Calculated properties

According to r²SCAN+U, orthorhombic V₃BO₆ (Pnma, #62) has a theoretical bandgap energy of 0.64 eV.
At the r2SCAN meta-GGA level, cubic AuNi₄Sc (F4̄3m, #216) shows a theoretical bandgap energy of 0.00 eV.
According to r2SCAN meta-GGA, cubic spinel Zn₂GeO₄ has a theoretical bandgap energy of 2.21 eV. In the lab, Zn2GeO4 (willemite, R-3) shows a band gap of 4.6 eV.
At the HSE06 hybrid DFT level, tetragonal SrH₂O (P4/nmm, #129) shows a theoretical bandgap energy of 4.25 eV.